{"formula": "SrZn2Si2", "sg": "P21/m", "xc": "r²SCAN", "interband ε2 (0.5 eV)": 43, "interband ε2 (0.75 eV)": 34, "interband ε2 (1 eV)": 22, "interband ε2 (1.25 eV)": 13, "interband ε2 (1.5 eV)": 14, "interband ε2 (2 eV)": 19}